Computed values

We ran optB86b-vdW on Ca4MgN (C2/m) and found that its energy of formation is -0.38 eV per atom.
When BaCu9Si4 (I4/mcm, No. 140) is calculated with DFT-r2SCAN, the energy of formation is -0.22 eV per atom.
We ran DFT-r2SCAN on Fe7Ni5 (P4/mmm, No. 123) and found that its energy of formation is -0.08 eV per atom.
When Hf4GaC2 (R-3m, No. 166) is calculated with DFT-r2SCAN, the energy of formation is -0.80 eV per atom.